We ran rev-vdW-DF2 on an ordered monolayer of the phosphonic acid C11H26NO3P (R-PO(OH)2 → RPO3H* + H*, R = 11-aminoundecyl, H* on a surface anion) on bare TiO2(110) in the rutile structure (2-molecule cell, 5.23 molecules/nm²) (remark: not checked against measurements; sensitive to the slab's thickness; not every molecule is bonded to the surface; protons moved, so the layer isn't quite the equation's product) and found that its reaction energy per molecule (from the uncoated surface and the gas, negative if favourable) is -2.82 eV and its reaction energy per area (from the uncoated surface and the gas, negative if favourable) is -14.7 eV/nm².

We ran HSE06-D3(BJ)//r2SCAN+rVV10 on the reaction O-H* + Cu(hfac)2 → O-Cu(hfac)* + Hhfac (first ligand exchange) on OH-terminated α-Al2O3(0001) with a bridging-OH coverage of 15.3 per nm² (surface cell area 1.37 nm²) (remark: r2SCAN+rVV10 missed its lab check on barriers; crowded by its periodic images) and found that its activation barrier (from the adsorbed state) is 1.22 eV, its transition-state energy (relative to the separated reactants) is -0.72 eV and its reverse barrier (from the adsorbed products) is 0.11 eV.

When a freestanding NW (wire axis ∥ [001], D = 0.43 nm) of TiSi2 (titanium silicide) (Fddd) (axes chosen so that a < b < c, 9-atom Ti3Si6 repeat unit) is calculated with r2SCAN meta-GGA (remark: partly reconstructed from the ideal cut; magnetic here, unlike the bulk, perhaps spuriously), the mean change in bond length on relaxing from the ideal cut is -0.9 % and the largest distance between nuclei across the wire is 3.4 Å.

We ran rev-vdW-DF2 on the transition state for diffusion of N into the Nb(110) surface (1.6 N atoms/nm², between its most stable site on the surface and that up to 2.15 Å deep) and found that its height of N above the clean surface's top atoms is -0.19 Å, its distance from N to the nearest Nb is 1.95 Å and its Bader charge of N is -1.49 e.

We ran r2SCAN+rVV10 on the band of the Si-O stretch of OH bonded to Hf and Si (one mode per cell) at the reacting site after the step Ge-O-H* + HfCl4 → Ge-O-HfCl3* + HCl (earlier: GeCl4 binds at O-H and loses Cl as HCl, then H2O replaces the grafted group's Cl with OH, releasing HCl (three times)) on α-cristobalite SiO2(101) with 4.9 single silanols per nm² (1.6 nm² cell) (remark: not checked against measurements; the product may have lower forms; less sure, as it couples to atoms that were held) and found that its infrared intensity (per cell, field normal to the surface) is 33 km/mol.

When polar orthorhombic (Pca21) Hf0.5Zr0.5O2 with Ba on 6.25% of the cation sites and compensating vacancies on 3.12% of the O sites (epitaxially strained to the (001) plane of the polar phase at 0% biaxial strain, in its own lowest-energy orientation, single Hf15Zr15Ba2O62 SQS) is calculated with GGA-PBEsol (remark: not checked against measurements), the shortest edge of the pseudocubic cell is 5.033 Å, the middle edge of the pseudocubic cell is 5.115 Å and the longest edge of the pseudocubic cell is 5.286 Å.

When the reaction N2H4 → NH2* + NH2* (dissociative adsorption) on clean Cu(110) (surface cell area 1.08 nm²) is calculated with rev-vdW-DF2//r2SCAN+rVV10 (remark: not checked against measurements), the adsorption energy before reaction (negative if bound) is -1.23 eV and the reaction energy (from the separated reactants to the product) is -2.80 eV.

We ran r2SCAN+rVV10 on a free-standing fluorite-type CeO2 (Fm-3m) nanosheet with (100) faces and 6 cation layers (under -2% biaxial strain, clean surfaces) (remark: not checked against measurements) and found that its mean bond length in cation layer 1 (counted from the surface, mean of both faces) is 2.232 Å, its mean bond length in cation layer 2 (counted from the surface, mean of both faces) is 2.319 Å and its mean bond length in cation layer 3 (counted from the surface, mean of both faces) is 2.326 Å.

When Sr(Al) in 2H-AlN (M_tot = 1 μ_B at q = 0, M_tot = 0 μ_B at q = -1) is calculated with HISS (remark: such values missed their lab check), the relaxation energy (charge 0, from the geometry of charge -1) is 0.92 eV, the Huang Rhys factor (charge 0, from the geometry of charge -1) is 21, the effective phonon energy (charge 0, along the 0/-1 configuration coordinate) is 37 meV, the relaxation energy (charge -1, from the geometry of charge 0) is 0.95 eV, the Huang Rhys factor (charge -1, from the geometry of charge 0) is 21 and the effective phonon energy (charge -1, along the 0/-1 configuration coordinate) is 39 meV.

We ran GGA-PBEsol on Zn-Hf co-doped h-BN-like AlN (8.33% Zn, 8.33% Hf of cation sites), constrained to be planar (lattice-matched in plane to wurtzite (0001), biaxially strained by -2%, one SQS supercell (Al40Zn4Hf4N48)) (remark: not checked against measurements) and found that its energy relative to the wurtzite film is 470.2 meV per formula unit.

We ran G0W0@ωB97X-D3(BJ)//ωB97X-D3(BJ) on gaseous GeF(dmamp) (name: (1-dimethylamino-2-methyl-2-propoxo)fluorogermanium) and found that its binding energy of occupied level 7 (counted from the highest, with levels of like energy grouped) is 12.9 eV, its binding energy of occupied level 8 (counted from the highest, with levels of like energy grouped) is 13.1 eV, its binding energy of occupied level 9 (counted from the highest, with levels of like energy grouped) is 13.3 eV, its binding energy of occupied level 10 (counted from the highest, with levels of like energy grouped) is 13.4 eV, its binding energy of occupied level 11 (counted from the highest, with levels of like energy grouped) is 13.9 eV and its binding energy of occupied level 12 (counted from the highest, with levels of like energy grouped) is 14.1 eV.

We ran LAK on r2SCAN geometries on a Ga atom (bonded to 5 O at 1.85 to 2.11 Å) (the higher in coupling of 2 such) in a-InGaO (In:Ga = 1:2) (sample 3, generated by quenching, no defect introduced) (remark: such values missed their lab check; a learned potential made the glass) and found that its quadrupole coupling C_Q of ⁷¹Ga is 24.7 MHz.